Simulation summary

a free-standing (101) film of 10 cation layers cut from rutile (P42/mnm) TiO2, bare by r2SCAN+rVV10 (remark: not checked against measurements; these methods wrongly put other TiO2 phases below rutile) -> total energy referenced to the bulk rutile structure (space group P42/mnm) 229.9 meV per cation